otherwise hydrogen-terminated 4H-SiC(000-1) surface, reaction H(g) + SiH3* → SiH2* + H2(g) (abstraction by a radical) at a surface C atom, with H bound to one C next to the site, in a cell of 0.98 nm² by HSE06-D3(BJ)//r²SCAN+rVV10 (remark: its k-points omit Γ, so the gap may be too wide) → calculated gap of the thin slab with its surface states (before the step) 3.81 eV, highest occupied level of the slab (before the step, relative to vacuum) -4.96 eV, lowest unoccupied level of the slab (before the step, relative to vacuum) -1.14 eV, calculated gap of the thin slab with its surface states (after the step, with any gaseous product gone) 2.57 eV, highest occupied level of the slab (after the step, with any gaseous product gone, relative to vacuum) -4.95 eV, lowest unoccupied level of the slab (after the step, with any gaseous product gone, relative to vacuum) -2.38 eV
Ge(100)-(2×1), with one Br on each dimer atom, etch step (*Ge)GeBr3 → *GeBr + GeBr2(g) (GeBr2 leaving; once the site has reacted with 2 Br2), 1.28 nm² cell by HSE06-D3(BJ)//r²SCAN+rVV10 (remark: includes the strain of a crowded layer; its k-points omit Γ, so the gap may be too wide) → calculated gap of the thin slab with its surface states (before the step) 1.45 eV, highest occupied level of the slab (before the step, relative to vacuum) -6.49 eV, lowest unoccupied level of the slab (before the step, relative to vacuum) -5.04 eV, calculated gap of the thin slab with its surface states (at the transition state) 1.15 eV
α-cristobalite SiO2(101) with 4.9 single silanols per nm², etch step (*O)3Si(OCH3) + HF(g) → (*O)2SiF(OCH3) + *OH (HF breaking the Si-O back bond), 1.63 nm² cell by HSE06-D3(BJ)//r²SCAN+rVV10 → calculated gap of the thin slab with its surface states (before the step) 7.32 eV, highest occupied level of the slab (before the step, relative to vacuum) -8.56 eV, lowest unoccupied level of the slab (before the step, relative to vacuum) -1.23 eV, calculated gap of the thin slab with its surface states (at the transition state) 6.98 eV, calculated gap of the thin slab with its surface states (with the products adsorbed) 7.65 eV
a-Si<sub>3</sub>N<sub>4</sub> with 4.3 NH<sub>2</sub>/nm² and 4.3 NH/nm², etch step (*N)2SiF2 + H2O(g) → (*N)SiF2(OH) + *NH (H2O breaking the Si-N back bond; once the site has reacted with 1 HF), attack on the 1.73 Å bond of the Si with pre-reaction bonds to F (1.59, 1.61 Å) and N (1.73, 1.75 Å), in a cell of 1.16 nm² by HSE06-D3(BJ)//r²SCAN+rVV10 (remark: its edge-sharing tetrahedra may be unusually reactive; one patch of a glass that a learned potential made; one site of one small amorphous model; the surface is metastable, as it has a lower form) → calculated gap of the thin slab with its surface states (with the products adsorbed) 4.70 eV
Si(111), with one H on each top Si atom, etch step (*Si)GeBr3 + HCl(g) → *SiH + GeBr3Cl(g) (HCl breaking the last Ge-Si back bond), 1.15 nm² cell by HSE06-D3(BJ)//r²SCAN+rVV10 (remark: its k-points omit Γ, so the gap may be too wide) → calculated gap of the thin slab with its surface states (before the step) 1.85 eV, highest occupied level of the slab (before the step, relative to vacuum) -5.91 eV, lowest unoccupied level of the slab (before the step, relative to vacuum) -4.06 eV, calculated gap of the thin slab with its surface states (at the transition state) 1.31 eV, calculated gap of the thin slab with its surface states (after the step, with any gaseous product gone) 1.85 eV, highest occupied level of the slab (after the step, with any gaseous product gone, relative to vacuum) -5.27 eV
H-covered diamond(111), neutral Ge atom on C's site, A<sub>cell</sub> = 0.88 nm² by HSE06-D3(BJ)//r²SCAN+rVV10 (remark: its k-points omit Γ, so the gap may be too wide) → calculated gap of the thin slab with its surface states (with Ge in the top atomic layer) 3.37 eV, highest occupied level of the slab (with Ge in the top atomic layer, relative to vacuum) -4.05 eV, lowest unoccupied level of the slab (with Ge in the top atomic layer, relative to vacuum) -0.68 eV, calculated gap of the thin slab with its surface states (with Ge in the second atomic layer) 3.41 eV, highest occupied level of the slab (with Ge in the second atomic layer, relative to vacuum) -4.03 eV, lowest unoccupied level of the slab (with Ge in the second atomic layer, relative to vacuum) -0.62 eV
Si0.5Ge0.5(100)-(2×1), with one F on each dimer atom, etch step (*Si)SiF3 → *SiF + SiF2(g) (SiF2 leaving; once the site has reacted with 2 F2), at the Si that starts bonded to F at 1.56, F at 1.58, F at 1.59 and Si at 2.34 Å, whose 1.59 Å bond breaks, whose 2.34 Å bond breaks, 1.22 nm² cell by HSE06-D3(BJ)//r²SCAN+rVV10 (remark: its k-points omit Γ, so the gap may be too wide; may include the relief of strain in an etched pit; one random arrangement of the alloy) → calculated gap of the thin slab with its surface states (after the step, with any gaseous product gone) 2.06 eV, highest occupied level of the slab (after the step, with any gaseous product gone, relative to vacuum) -7.48 eV, lowest unoccupied level of the slab (after the step, with any gaseous product gone, relative to vacuum) -5.42 eV
clean AlN(11-20), neutral Y atom on Al's site, 1.07 nm² cell by r²SCAN+rVV10 (remark: its k-points omit Γ, so the gap may be too wide) → calculated gap of the thin slab with its surface states (with Y in the fifth atomic layer) 4.03 eV
clean AlN(11-20), neutral C atom on N's site, 1.07 nm² cell by HSE06-D3(BJ)//r²SCAN+rVV10 (remark: its k-points omit Γ, so the gap may be too wide) → calculated gap of the thin slab with its surface states (with C in the third atomic layer) 1.77 eV, highest occupied level of the slab (with C in the third atomic layer, relative to vacuum) -6.19 eV, lowest unoccupied level of the slab (with C in the third atomic layer, relative to vacuum) -4.42 eV, calculated gap of the thin slab with its surface states (with C in the fourth atomic layer) 1.78 eV, highest occupied level of the slab (with C in the fourth atomic layer, relative to vacuum) -6.37 eV, lowest unoccupied level of the slab (with C in the fourth atomic layer, relative to vacuum) -4.59 eV